First-principles data

When Ba$_{2}$SnTiO$_{6}$ in P4/mmm (-1% biaxial strain in the (001) plane) is calculated with TPSS (remark: doubtful), the average electron effective mass is 0.68 m_e.
We ran LDA on Mg2CdO3 in P-3m1 and found that its average electron effective mass is 0.27 m_e.
When SnGeSe$_{2}$ in Pmc2$_{1}$ (+1.5% biaxial strain in the (001) plane) is calculated with LDA, the average electron effective mass is 0.25 m_e.
When orthorhombic SiSe2 in Ibam is calculated with rev-vdW-DF2, the average electron effective mass is 0.58 m_e.
When Be$_{2}$InN$_{2}$Cl in P$\bar{6}$m2 is calculated with GGA-PBEsol, the average electron effective mass is 0.25 m_e.
When calcite-type CdCO$_{3}$ (+3% biaxial strain in the (0001) plane) is calculated with RPBE, the average electron effective mass is 0.54 m_e.
We ran PBEsol+U on HfSn3O8 in C222 (on the lattice of HfTi3O8) and found that its average electron effective mass is 0.36 m_e.
We ran LDA on MgZn$_{4}$O$_{5}$ in Cm (-3.6% biaxial strain in the (100) plane) (remark: doubtful: the differences between the cells may be largely numerical noise or rounding) and found that its average electron effective mass is 0.19 m_e.